[r2SCAN+rVV10 shifted to the HSE06 gap] C18H17FO2S (P-1, no. 2): zero-frequency electronic refractive index = 1.79, electronic part of the relative permittivity (εel) = 3.20, index of refraction n for 589 nm light = 1.84, birefringence Δn at long wavelengths = 0.213, birefringence (λ = 589 nm) = 0.243, Abbe number = 21
[r2SCAN shifted to the HSE06 gap] lithium dysprosium double tungstate (LiDyW2O8) (P2/c, no. 13) (remark: 4f levels left out): direct absorption onset at α = 1 μm⁻¹ = 5.27 eV, computed absorption onset relative to the band gap = 0.16 eV, direct absorption onset at α = 10 μm⁻¹ = 5.36 eV, α_direct at λ = 589 nm = 0.00 per μm, ideal solar cell efficiency for a 0.5 μm thick absorber with direct absorption only = 0.0 %
[r2SCAN+rVV10] ScIn4Cl7 (C2/m, no. 12): ΔE_hull = 32 meV/atom, E_coh per atom = 3.48 eV per atom, calculated density = 3.65 g/cc
[r2SCAN+U] trititanium pentoxide (Ti3O5) (Cmc21, no. 36): density of states effective mass for electrons = 4.6 mₑ, conduction-band effective DOS at 300 K = 2.5e+20 cm⁻³, separation between the lowest conduction band and the next one of the same spin = 0.00 eV, hole eff. mass = 5.6 mₑ, m*_DOS,h = 6.0 mₑ, valence band effective density of states Nv at 300 K = 3.7e+20 cm⁻³